DFT results

Task: estimate the GGA-PBE result for ScTaFe3Pt3 in P-4m2 (+1% biaxial strain in the (001) plane).
Answer: (001) out-of-plane strain -1.120 %

Q: What does PET-MAD-S 1.6 (machine-learned potential) give for trigonal GaVC2 in P3m1, trigonal (+3.6% isotropic strain within the (0001) plane)?
A: The mean atomic volume is 12 Å³ per atom.

Q: What does GGA-PBE give for orthorhombic Mn2Fe2PdNi3 in Pmmm, orthorhombic (-0.75% axial strain in the [010] direction)?
A: The net magnetization is 1.8 Bohr magnetons per atom.

Task: estimate the SevenNet-0 (machine-learned potential) result for SnCO4 in C2.
Answer: mean atomic volume 14 Å³ per atom

Q: What does MEAM (force field) give for monoclinic MnFe2Ni3 in C2/m, monoclinic (-1.5% isotropic strain within the (100) plane)?
A: The mean atomic volume is 11 Å³ per atom.

Task: estimate the WC result for rhombohedral Mn2STe in R-3m, rhombohedral.
Answer: mean carrier speed at the Fermi energy 2.307 10⁵ m/s and largest local spin magnetic moment μ_spin 3.662 μB

Q: What does PET-OMat-S (machine-learned potential) give for rhombohedral LuBi2FeO6 in R3, rhombohedral?
A: The single-crystal elastic constant C44 is 41.61 GPa, the νH is 0.307, the longitudinal wave speed cL in a polycrystal is 4.173 km s⁻¹, the transverse acoustic velocity vT in polycrystalline form is 2.200 km s⁻¹ and the elastic Debye temperature θD is 303.3 K.

Task: estimate the GGA-PBEsol result for monoclinic Cd6ZnS7 in Cm, monoclinic (+1.12% shear, axes [100] and [010]).
Answer: conduction-band effective mass 0.12 m_e

Q: What does DFT-LDA give for hexagonal tungsten monocarbide?
A: The density of states within about 0.2 eV of the Fermi energy is 0.147 states/eV per atom, the Drude plasma energy ħω_p averaged over directions is 3.357 eV, the in-plane Drude plasma frequency is 3.402 eV, the unscreened plasma frequency along c is 3.266 eV, the product of resistivity and electron mean free path, averaged over directions is 24.28 10⁻¹⁶ Ω m² and the in-plane ρλ product is 22.99 10⁻¹⁶ Ω m².

Task: estimate the PBE+U result for orthorhombic CsVSi2O6 in Pmn21, orthorhombic.
Answer: lattice parameter a 7.648 Å, b 4.666 Å and length of lattice vector c 8.958 Å

Task: estimate the GGA-PBE result for trigonal Mg6S3Te2Se in P31m, trigonal (+0.5% isotropic strain within the (0001) plane).
Answer: (0001) out-of-plane strain -0.452 %

Task: estimate the HSE06@PBE result for KNaPdH4 in I-4m2.
Answer: theoretical minimum vertical band gap 3.538 eV

Task: estimate the GGA-PBE result for Sc5AlN6 in P2/m (-2% uniaxial strain along [001]).
Answer: theoretical energy gap 0.0 eV

Task: estimate the MEAM (force field) result for 3C-carborundum in F-43m, cubic.
Answer: structural energy difference relative to the R3m form -4.59 meV per atom

Q: What does DFT-LDA give for HfZrN2 in C2/m?
A: The density of states within about 0.2 eV of the Fermi energy is 0.315 states/eV per atom.

Task: estimate the MACE-MPA-0+D3(BJ) (machine-learned potential) result for monoclinic Li2GaAlO4 in Pc, monoclinic (+1% isotropic strain within the (001) plane).
Answer: energy relative to the unstrained structure 1.163 meV per atom and average in-plane stress (σxx + σyy)/2 (tensile > 0) 1.747 GPa

Q: What does MACE-MPA-0+D3(BJ) (machine-learned potential) give for monoclinic In4S3Te3 in Cm, monoclinic?
A: The mean atomic volume is 26 Å³ per atom.

Q: What does SevenNet-0 (machine-learned potential) give for tetragonal SrCaTa2O6 in P4/mmm, tetragonal?
A: The B0 is 180 GPa.

Task: estimate the GGA-PBE result for hexagonal TaNbCo4 in P-6m2, hexagonal (-2.4% isotropic strain within the (0001) plane).
Answer: density of states within about 0.4 eV of the Fermi energy 1.414 states/eV per atom and largest local spin magnetic moment μ_spin 0.000 μB

Task: estimate the GGA-PBEsol result for hexagonal MgSi3 in P-6m2, hexagonal (remark: doubtful: it relaxed to a cell whose proportions differ from the given one's by over 8%).
Answer: density of states within about 0.2 eV of the Fermi energy 0.363 states/eV per atom and mean carrier speed at the Fermi energy 11.90 10⁵ m/s

Task: estimate the DFT-LDA result for trigonal PbAlGeH in P3m1, trigonal (+3% axial strain in the [0001] direction).
Answer: density of states within about 0.2 eV of the Fermi energy 0.138 states/eV per atom, energy relative to the unstrained structure 2.157 meV per atom and σ (uniaxial, tension positive) 1.200 GPa

Task: estimate the PBE0 result for orthorhombic HfTi2O6 in C222, orthorhombic.
Answer: theoretical energy gap 6.1 eV

Task: estimate the GGA-PBEsol result for trigonal CoAg in P3m1, trigonal ((0001) biaxial strain, ε∥ = -1.5%, ε⊥ = 0).
Answer: average nearest-neighbor distance 2.500 Å, minimum distance from Ag to its nearest neighbors 2.641 Å and largest Ag–ligand distance in the first coordination shell 2.914 Å

Q: What does r²SCAN+D3(BJ) give for inverse perovskite Ba3PbO in Pm-3m (-2.4% biaxial strain in the (001) plane)?
A: The energy relative to the unstrained structure is 11.36 meV per atom and the average in-plane stress (σxx + σyy)/2 (tensile > 0) is -2.325 GPa.

Task: estimate the PET-MAD-S 1.6 (machine-learned potential) result for orthorhombic TiV in Pmmn, orthorhombic.
Answer: E_form 0.1 eV/atom

Q: What does GGA-PBEsol give for fluorite-type strontium dichloride in Fm-3m, cubic?
A: The average high-frequency dielectric constant is 3.017, the directionally averaged long-wavelength refractive index is 1.737 and the ne − no is 0.000.
Measurements on it find an electronic permittivity of 2.7 (fluorite, 80 K) and a refractive index of 1.65 (at 589 nm).

Q: What does PET-OMat-S (machine-learned potential) give for tetragonal MgZnO2 in P-4m2, tetragonal (-1.5% isotropic strain within the (001) plane)?
A: The energy relative to the unstrained structure is 2.054 meV per atom and the average in-plane stress (σxx + σyy)/2 (tensile > 0) is -1.807 GPa.

Task: estimate the GGA-PBE result for rhombohedral ScLa2AlO6 in R3, rhombohedral (remark: without LO-TO splitting).
Answer: highest phonon wavenumber at q = 0 (without LO–TO splitting) 603 1/cm

Task: estimate the DFT-LDA result for orthorhombic Y3In5N8 in Cmm2, orthorhombic (-2.4% isotropic strain within the (001) plane) (remark: doubtful).
Answer: directionally averaged hole effective mass (harmonic mean) 0.599 m_e

Q: What does GGA-PBEsol give for InCuAu2Sn2 in Immm?
A: The density of states within about 0.2 eV of the Fermi energy is 0.373 states/eV per atom.

Task: estimate the PBE+U result for BaTmMn2O6 in Pmn21.
Answer: lattice parameter a 7.744 Å, b 5.648 Å and length of lattice vector c 5.520 Å

Q: What does r²SCAN give for monoclinic Ga5AlAs6 in Cm, monoclinic (-1% isotropic strain within the (001) plane)?
A: The mean atomic volume is 22 Å³ per atom.